Simulation summary

r2SCAN+rVV10//rev-vdW-DF2 gives cyclo[CH(O)CH2CH2CHCHCH2CH2CH](ads) + O(ads) → cyclo[CCH2CH2CH(O)CHCH2CH2CH](ads) + OH(ads) on Ru(0001) (remark: the same calculation in rev-vdW-DF2 missed its lab check) an activation energy Ea (reference: reactants adsorbed separately) of 1.31 eV.

rev-vdW-DF2 predicts that Ir(CH2CHCH2)* + O* → Ir(CH2CCH2)* + OH* on Ir(111) (remark: this method missed its lab check) has an activation energy Ea (reference: reactants adsorbed separately) of 1.74 eV.

optB88-vdW//rev-vdW-DF2 predicts that CHCCHCHCC* + O* → CCCHCHCC* + OH* on Mo(110) (remark: the same calculation in rev-vdW-DF2 missed its lab check) has an activation energy Ea (reference: reactants adsorbed separately) of 1.94 eV.

optB88-vdW//rev-vdW-DF2 predicts that CH3C(O)CHC(CH2)O* + O* → CH2C(O)CHC(CH2)O* + OH* on Pt(111) (remark: the same calculation in rev-vdW-DF2 missed its lab check; the barrier may be too low, as DFT didn't follow the whole path) has an activation energy Ea (reference: reactants adsorbed separately) of 1.00 eV.

optB88-vdW//rev-vdW-DF2 gives the reaction Al(CH3)3Cl* + RuCl3* → Al(CH3)2Cl* + Ru(CH3)Cl3* on the Al-terminated RuAl(100) surface (remark: the same calculation in rev-vdW-DF2 missed its lab check; an adsorbate has partly split; a bond is so stretched that an adsorbate may be little more than its pieces; close to its periodic image, so may depend on the cell's size; the barrier may be far too high, as the path may not begin at the reactant's lowest pose; only an estimate, as no saddle converged) an activation energy Ea (reference: reactants adsorbed separately) of 1.12 eV.

r2SCAN+rVV10//rev-vdW-DF2 predicts that Al(CH3CH(CH2)CH3)3* + TiBr4* → Al(CH3CH(CH2)CH3)3Br* + TiBr3* on the Al-terminated Al3Ti(110) surface (remark: the same calculation in rev-vdW-DF2 missed its lab check; may include the slab's own magnetism; the program warned about an electronic state) has an activation energy Ea (reference: reactants adsorbed separately) of 0.61 eV.

optB88-vdW//rev-vdW-DF2 predicts that the reaction HCl* + O* → OH* + Cl* on Ni/Si-terminated NiSi(111) precovered with 10.4 O per nm² (1.16 nm² of surface per periodic cell) (remark: the same calculation in rev-vdW-DF2 missed its lab check on clean surfaces' barriers; the surface itself rearranges; the layer rearranges into a lower form than its reference; the layer has a lower arrangement that the search missed; the layer rearranges into a higher form than its reference, and a lower one may exist; the search may have missed a lower arrangement of the layer; may include a further rebuilding of the surface; the top lies below the separated reactants or products) has an activation energy Ea (reference: reactants adsorbed separately) of -0.33 eV.

r2SCAN+rVV10//rev-vdW-DF2 gives TiCl4* + AlCl2* -> AlCl3* + TiCl3* on γ-TiAl(110) with Al termination (remark: the same calculation in rev-vdW-DF2 missed its lab check; the slab's lower magnetic state isn't used) an activation energy Ea (reference: reactants adsorbed separately) of 0.39 eV.